Formula; Symmetry; Method; Energy of mixing from Nb and W in the Im-3m structure [meV/atom]
NbW; Pm-3m; PET-OMat-S (machine-learned potential); -13.13